First-principles data

When amorphous B0.54Si0.46OxNy (N/(N+O) = 0.25) is calculated with r2SCAN+rVV10 (remark: a learned potential made the glass), the electronic dielectric constant is 2.48 and the static dielectric constant is 4.30.
We ran r2SCAN+rVV10 on amorphous Ga2O3-Bi2O3-TeO2 (30.2 mol% Ga2O3 and 28.6 mol% Bi2O3, balance TeO2) (remark: a learned potential made the glass; this method failed its lab check; its conductivities tend to be low) and found that its Allen-Feldman thermal conductivity (100 K) is 0.297 W/(m K), its Allen-Feldman thermal conductivity (150 K) is 0.384 W/(m K), its Allen-Feldman thermal conductivity (200 K) is 0.446 W/(m K), its Allen-Feldman thermal conductivity (250 K) is 0.489 W/(m K), its Allen-Feldman thermal conductivity (400 K) is 0.558 W/(m K) and its Allen-Feldman thermal conductivity (500 K) is 0.579 W/(m K).